{"compound": "fluorinated anatase TiO2(101), with 5.2 terminal F and 5.2 bridging F per nm²", "system": "etch step *TiF + *O + HF(g) + H2O(g) → *TiF-F + *O-H + H2O(g), where F is shared with Ti (HF splitting its H-F bond over TiF and O, with H2O as the proton's relay), at a site with one Ti that starts bonded to O at 1.86, O at 1.93, O at 1.93, O at 1.96, O at 2.00 and F at 1.98 Å, 1.16 nm² cell", "method": "r²SCAN+rVV10", "remark": "the saddle covers only a later part of the step", "change in the cell's outward dipole (at the transition state, from the surface before the step) [e Å]": 0.35}
{"compound": "aqueous Si-O scission with HF2⁻ as the etching species (SiF3-OSiH3 cluster for SiO2)", "system": "6 further explicit waters, etchant at 1 mol/L, associative path", "method": "LC-ωPBE-D3(BJ)/SMD//B3LYP-D4", "remark": "this method missed its lab check; in ωB97M-V/SMD it lies below a neighboring minimum, so is no barrier from that side", "Gibbs energy of the third transition state relative to the separated reactants (H transfer, 25 °C) [kJ/mol]": -37.8}
{"compound": "bare NiAl(110)", "system": "ordered monolayer of the thiol C12H10S (R-SH → RS* + ½ H2, R = biphenyl-4-yl), 4.33 molecules per nm², 2 per cell", "method": "rev-vdW-DF2", "mean number of bonds to the surface [per molecule]": 3, "mean bond length from the molecule's S to the surface's Ni [Å]": 2.26, "mean bond length from the molecule's S to the surface's Al [Å]": 2.48}
{"compound": "a shorted capacitor of polar (Pca21) Hf0.5Zr0.5O2 (001) between Ta-ended TaN(111) electrodes", "system": "8 cation planes thick, ordered alloy, rock-salt TaN strained to fit the film, abrupt single-domain model, polarization counted from cubic fluorite, with 1/2 O removed and 1/2 N added for each outermost cation at its top interface, at the bottom electrode", "method": "LDA on r²SCAN+rVV10 geometries", "remark": "the same calculation in r2SCAN+rVV10 missed its lab check; an electrode reconstructed; a band edge is near the Fermi level in r2SCAN+rVV10, so carriers may spill into the film; electrons in the film probably pin an interface's barrier; includes any change in the interface's bonding", "change in the electron barrier on polarization switching (pointing away from the electrode minus toward it) [eV]": -0.83}
{"compound": "AlN(10-10) passivated with one OH group on every outermost Al and one H atom on every outermost N", "system": "band of the torsion of OH bonded to Al (one mode per cell) at the reacting site after the step O-H* + SiMe3(NMe2) → O-SiMe3* + HNMe2, 0.9 nm² cell", "method": "PBEsol", "remark": "not checked against measurements; the product may have lower forms; less sure, as it couples to atoms that were held", "infrared intensity (per cell, field normal to the surface) [km/mol]": 6.3}
{"compound": "the reaction cyclo[CH(O)CHCHCH2CHCH]* + O* → cyclo[CH(O)CHCHCHCHCH]* + OH* on Ir(100)", "method": "rev-vdW-DF2", "remark": "this method missed its lab check", "activation barrier from the separately adsorbed reactants [eV]": 0.99}
{"compound": "gaseous SiEt(OMe)3", "system": "name: ethyltrimethoxysilane", "method": "G0W0@ωB97X-D3(BJ)//ωB97X-D3(BJ)", "binding energy of occupied level 7 (counted from the highest, with levels of like energy grouped) [eV]": 13.1, "binding energy of occupied level 8 (counted from the highest, with levels of like energy grouped) [eV]": 14.5, "binding energy of occupied level 9 (counted from the highest, with levels of like energy grouped) [eV]": 15.0, "binding energy of occupied level 10 (counted from the highest, with levels of like energy grouped) [eV]": 15.3, "binding energy of occupied level 11 (counted from the highest, with levels of like energy grouped) [eV]": 15.6, "binding energy of occupied level 12 (counted from the highest, with levels of like energy grouped) [eV]": 15.9}
{"compound": "Rh", "space_group": "#225", "system": "brittle cleavage on a (111) plane containing an interstitial hydrogen layer, 8.0 H per nm² or 1 per 2 primitive cells of the plane, neutral cell, cut between atomic planes 2.19 Å apart", "method": "PBEsol on rescaled r²SCAN geometries", "remark": "not checked against measurements", "change in the rigid work of separation per H atom (from the pure crystal's) [eV]": -0.68, "peak traction (in rigid separation, estimated at r2SCAN's peak opening) [GPa]": 32.5, "relative change in the peak traction (from the pure crystal's, estimated at r2SCAN's peak opening) [%]": -14.1}
{"compound": "amorphous InGaZnO_x (In/Ga/Zn molar ratio 2/1/1)", "system": "O atom (bonded to 2 In, 1 Ga and 1 Zn; to 3 In, 1 Ga and 1 Zn without the defect; 2.70 Å from the defect) at an O vacancy holding two H (charge 0; as two H on metals; the missing O was bonded to 1 In, 2 Ga and 1 Zn; nearest metals Ga at 1.7 Å, Zn at 1.8 Å, In at 2.2 Å, Ga at 3.1 Å and In at 3.7 Å)", "method": "r2SCAN", "remark": "such values missed their lab check; a learned potential made the glass", "quadrupole coupling C_Q of ¹⁷O [MHz]": 3.08, "field-gradient asymmetry η": 0.43}
{"compound": "Cu", "space_group": "#225", "system": "(100) cleavage through a layer of substitutional Cr on Cu sites, 3.92 Cr per nm² or 1 per 4 primitive cells of the plane, neutral cell, cut between atomic planes 1.79 Å apart", "method": "PBEsol on rescaled r²SCAN geometries", "remark": "not checked against measurements", "change in the rigid work of separation per Cr atom (from the pure crystal's) [eV]": 0.16, "peak traction (in rigid separation, estimated at r2SCAN's peak opening) [GPa]": 25.1, "relative change in the peak traction (from the pure crystal's, estimated at r2SCAN's peak opening) [%]": 0.8}
{"compound": "amorphous InGaZnO4 (cooled at 270 K/ps)", "system": "O atom (neighbours Ga at 2.01 Å (which has 5 O), In at 2.11 Å (5 O), In at 2.17 Å (6 O); 2.05 Å from the defect) at an O vacancy (charge +2; the missing O was bonded to 3 In and 1 Ga; nearest metals In at 2.0 Å, In at 2.2 Å, Ga at 2.8 Å, In at 2.8 Å and In at 3.5 Å)", "method": "r²SCAN with half a core hole", "remark": "such values missed their lab check; a learned potential made the glass; the structure isn't a minimum in HSE06; includes a lasting rearrangement of the glass", "shift of the onset of the O K-edge absorption (relative to the same atom without the defect) [eV]": -0.80, "shift of the centroid of the O K-edge absorption (relative to the same atom without the defect) [eV]": -0.36}
{"compound": "C54-TiSi2(111) surface step Si3H8(a) → SiH3SiH2SiH2(a) + H(a) (Si-terminated, 4.4 CH3CH(CH3)O/nm² preadsorbed)", "system": "1.36 nm² cell", "method": "optB88-vdW//rev-vdW-DF2", "remark": "the same calculation in rev-vdW-DF2 missed its lab check on clean surfaces' barriers; the surface itself rearranges; the layer rearranges into a lower form than its reference; an adsorbed state may be short-lived; it may split as it lands; the layer has a lower arrangement that the search missed; the saddle has no imaginary mode on a rigid slab; counts from the reactant's rearranged layer; the top may be too high, as its layer is in a higher form than the reactant's; the search may have missed a lower arrangement of the layer; the barrier may be too low, as DFT didn't follow the whole path", "activation barrier from the adsorbed reactant [eV]": 2.27}